crystal; symmetry; system; theory; remark; defect formation enthalpy ΔH_f [eV]
Ta2TiC3; P-3m1, trigonal; neutral Ti vacancy, 48-atom cell, from the pure elements; HSE06; doubtful: it includes the strain energy of another functional's geometry; 7.8
Ta6CoSn2; P31m; neutral Ta-on-Sn antisite, 27-atom cell, from the pure elements; LDA; doubtful: it includes the strain energy of another functional's geometry; 1.3